- RbNiBr3 [P63/mmc]: DFT (PBEsol) (remark: not the ground state) maximum spin magnetic moment on a single atom 1.366 μ_B